Computed values

Si-terminated fluorite-type NiSi$_{2}$(111) with one Ta adatom per surface cell, terminated with the top layer 0.78 Å above the next ((Ni)) layer, surface cell area 151 Å² by r2SCAN + Boltzmann transport (remark: this method missed its lab check on pure metals) => diffuse scattering fraction 1 - p (0 for specular scattering) 0.638, (ρ$_{film}$ − ρ$_{0}$)·t/2 for a thick film with two identical surfaces 19.36 μΩ cm nm, σ$_{diff}$ per defect 21.6 Å², excess ρ·t over the clean surface for a normalized defect density of 1 nm⁻² 6.54 μΩ cm nm
V_O near the SiO$_{2}$/4H-SiC(11$\bar{2}$0) interface, 2-coordinated site (all Si) in amorphous SiO$_{2}$, 1.7 Å away from interface 2 by hybrid DFT (HSE06) (remark: one site in one model; a metastable level; the defect moves or rebonds away from this site; this method missed its lab check; includes rebonding) => optical transition level for charge +1 → 0 above E$_{V}$ of 4H-SiC 2.91 eV, reorganization energy in the final charge state, q = +1 → 0 1.87 eV, mass-weighted atomic displacement on charge capture or emission, ΔQ (+1/0) 7.8 amu^½ Å
Se(SH) + SH dissociation channel of the isolated Se(SH)$_{2}$ molecule by CCSD(T)//ωB97X-D3(BJ) (remark: not checked against measurements) => bond dissociation energy at 0 K 2.12 eV
the reaction Mo(N(CH3)2)* + H* → Mo* + HN(CH3)2* on Mo/N-terminated β-Mo2N(001) by harmonic transition-state theory on optB88-vdW//rev-vdW-DF2 (remark: the same calculation in rev-vdW-DF2 missed its lab check on barriers; the saddle is only one stage's, and another may be higher; DFT didn't follow the whole path) => base-10 logarithm of the per-site forward rate constant in s⁻¹ at 200 °C and unit coverages -1.3, base-10 logarithm of the per-site forward rate constant in s⁻¹ at 300 °C and unit coverages 1.4, base-10 logarithm of the per-site forward rate constant in s⁻¹ at 400 °C and unit coverages 3.3, log10 of the site-normalized backward rate constant in s⁻¹ at unit coverages, 300 °C 7.3
layered hexagonal (held flat) Al0.75Sc0.25N with O on 12.5% of the anion sites and compensating vacancies on 4.17% of the cation sites, stress-free, one quasi-random Al34Sc12N42O6 cell by r2SCAN+rVV10 (remark: not checked against measurements) => ΔE relative to wurtzite 113.0 meV per formula unit
oxygen vacancy (V_O) close to the interface between amorphous Al$_{2}$O$_{3}$ and amorphous InGaZnO$_{4}$, z = 3.2 Å into a-Al$_{2}$O$_{3}$ (z = 0 at interface 1), bonding neighbors: 4 Al, E$_{F}$ = 0 at the a-InGaZnO$_{4}$ VBM, O$_{2}$ molecules as chemical potential reference by DFT (r2SCAN) (remark: one site in one model; the defect moves or rebonds away from this site; a lower structure may be missing; not checked against measurements) => defect formation energy E$_{f}$ for q = +2 1.16 eV
hydroxylated α-cristobalite SiO$_{2}$(101) with 4.9 single silanols per nm², reaction O-SiH2(NHtBu)* + NH3 → O-SiH2(NH2)* + tBuNH2 (co-reactant's ligand exchange; following O-H* + SiH2(NHtBu)2 → O-SiH2(NHtBu)* + tBuNH2; the grafted Si is bonded to one O of the surface), surface cell area 1.63 nm² by rev-vdW-DF2//r2SCAN+rVV10 (remark: r2SCAN+rVV10 missed its lab check on barriers; a higher saddle may lie on the way; a lower path may exist; the by-product is still bonded) => barrier for the back reaction of the adsorbed products 0.17 eV
Ru (0001), bare, reaction [C4H9S]* + Hf(NEtMe)4 → NEtMe* + [C4H9S]Hf(NEtMe)3 (Hf(NEtMe)4 = tetrakis(ethylmethylamido)hafnium) at a full inhibitor layer of butanethiol (bound by BuSH → C4H9S* + ½ H2; 5.7 per nm²), surface cell area 1.57 nm², p = 10 Pa by transition-state theory on r2SCAN+rVV10 (remark: not checked against measurements; a surface atom is drawn up, over an unknown barrier; an inhibitor lifts off the surface, over an unknown barrier; from a constrained structure, not a true saddle; the final products' energy is unknown; with estimated vibrations) => lg(r$_{net}$ / s⁻¹) per site, competing pathways excluded, T = 150 °C -90.1, lg(r$_{net}$ / s⁻¹) per site, competing pathways excluded, T = 250 °C -74.2, lg(r$_{net}$ / s⁻¹) per site, competing pathways excluded, T = 350 °C -63.4